DFT results

F1 O3 Se1 Y1 (space group No. 14), H dopant on an O site (H(O)) (3-fold site), 1 in every 12 substituted by hybrid DFT (HSE06) → computed maximum gap around the Fermi energy 1.752 eV, computed energy gap between occupied and unoccupied states 1.752 eV, total magnetization of the cell 1 μ_B